compound, case, functional, remark, binding energy (positive if bound) relative to 4 separate atoms of interstitial H 7.0 Å into the 4H-SiC (Fermi level at mid-gap of 4H-SiC) [eV], binding energy (positive if bound) relative to 4 separate atoms of interstitial H 7.0 Å into the 4H-SiC (Fermi level at the CBM of 4H-SiC) [eV]
Si vacancy with added 4 H near the interface of SiO2 on the polar faces of 4H-SiC, "d = 3.2 Å into 4H-SiC, interface 1: SiO2/Si-face 4H-SiC(0001)", r2SCAN, one site in one model; not checked against measurements, 15.58, 8.71